Crystal  Symmetry  Case  Method  Remark  Result
TiB2  P6/mmm, hexagonal  Cd(B) defect, Δμi ≤ 0 and vacancy E_f ≥ 0 as the only bounds on the rich limits, no limits from other compounds  PBEsol on r2SCAN geometries  not checked against measurements; may not be converged with the cell's size  defect formation energy of dissolved Cd, Ti-rich chemical potentials, bulk Cd reference 6.48 eV; defect formation energy of dissolved Cd, B-rich chemical potentials, bulk Cd reference 8.18 eV
Ta4N3  I4/mmm, tetragonal  Mo(i) defect, vacancy-ordered rock-salt structure  DFT (r2SCAN)  not checked against measurements; the ideal crystal is unstable in this method  E_sol(Mo) vs. bulk Mo 8.38 eV
RuAl  Pm-3m, cubic  Zr(Ru) defect, Δμi ≤ 0 and vacancy E_f ≥ 0 as the only bounds on the rich limits, no limits from other compounds  PBEsol on r2SCAN geometries  not checked against measurements  defect formation energy of dissolved Zr, Ru-rich chemical potentials, bulk Zr reference 0.49 eV; defect formation energy of dissolved Zr, Al-rich chemical potentials, bulk Zr reference -0.76 eV
vitreous Y2Si2O7  -  one He atom, most favorable site in one cell, center to nearest glass atom 2.56 Å before insertion, shortest contact after insertion 2.60 Å for He–O  rev-vdW-DF2 on r2SCAN+rVV10 geometries  not checked against measurements; a learned potential made the glass  incorporation energy E_inc (free-gas reference, negative means bound) 0.06 eV
TiN  Fm-3m, cubic  Sc(Ti) defect  PBEsol on r2SCAN geometries  not checked against measurements  Sc impurity formation energy, referenced to bulk Sc and bulk Ti -0.22 eV
vitreous Al2SiO5  -  one Kr atom, most favorable site in one cell, center to nearest glass atom 2.47 Å before insertion, shortest contact after insertion 2.85 Å for Kr–O  PBE0-D3(BJ) on r2SCAN+rVV10 geometries  not checked against measurements; a learned potential made the glass; bonds of the glass change; counted from a lower form of the glass  incorporation energy E_inc (free-gas reference, negative means bound) 1.04 eV
molybdenum interstitial in amorphous La2Si2O7  -  q = 0, ensemble mean over amorphous models, lowest-energy site in each  HSE06 on r2SCAN geometries  not checked against measurements; a learned potential made the glass  formation energy with μ_Mo set to the energy of an isolated Mo atom -1.26 eV
RuSi  Pm-3m, cubic  W(i) defect  RPBE on r2SCAN geometries  not checked against measurements; it pushes an atom of Si off its site  E_sol(W) vs. bulk W 7.59 eV
Ta  Im-3m, cubic  N(i) defect, preferred site, N with 6 Ta nearest neighbors, NH3 as N source and H2 as by-product  PBEsol on rescaled r2SCAN geometries  the same calculation in r2SCAN missed its lab check on heats of solution  solution energy without ZPE correction -1.54 eV; dissolution energy with r2SCAN zero-point correction -1.94 eV
an extra La atom in silicon-rich hydrogenated amorphous silicon nitride (SiN:H) with 13% H  -  charge +1, Fermi level at mid-gap, mean over cells' lowest sites  r2SCAN+rVV10 on r2SCAN geometries  not checked against measurements; the glass is a bond-switching model  solution energy with bulk lanthanum as the reference state -1.70 eV; formation energy with μ_La set to the energy of an isolated La atom -5.92 eV
tantalum interstitial in amorphous SiO2  -  charge state q = +3, electron chemical potential at midgap, average over the cells' most stable sites  DD-PBE0 on r2SCAN geometries  not checked against measurements; a learned potential made the glass  formation energy with μ_Ta set to the energy of an isolated Ta atom -2.21 eV
Ta2C  P-3m1, trigonal  Be(Ta) defect, Δμi ≤ 0 and vacancy E_f ≥ 0 as the only bounds on the rich limits, no limits from other compounds  PBEsol on r2SCAN geometries  not checked against measurements  defect formation energy of dissolved Be, Ta-rich chemical potentials, bulk Be reference 3.39 eV; defect formation energy of dissolved Be, C-rich chemical potentials, bulk Be reference 2.39 eV
ZrB2  P6/mmm  Ir on B's site, rich limits set by the pure elements or spontaneous vacancies, ignoring other compounds  PBEsol on r2SCAN geometries  not checked against measurements; may not be converged with the cell's size  defect formation energy of dissolved Ir, Zr-rich chemical potentials, bulk Ir reference 3.10 eV; defect formation energy of dissolved Ir, B-rich chemical potentials, bulk Ir reference 4.72 eV
Ni2Si  Pnma  Hf on Ni's site, the lowest of the inequivalent sites  RPBE on r2SCAN geometries  not checked against measurements  Hf impurity formation energy, referenced to bulk Hf and bulk Ni 0.71 eV
ScAl  Pm-3m, cubic  W(Sc) defect, Δμi ≤ 0 and vacancy E_f ≥ 0 as the only bounds on the rich limits, no limits from other compounds  RPBE on r2SCAN geometries  not checked against measurements  defect formation energy of dissolved W, Sc-rich chemical potentials, bulk W reference 2.17 eV; defect formation energy of dissolved W, Al-rich chemical potentials, bulk W reference 1.31 eV
Al  Fm-3m, cubic  Sb(Al) defect  DFT (r2SCAN)  not checked against measurements  E_sol(Sb) vs. bulk Sb 1.35 eV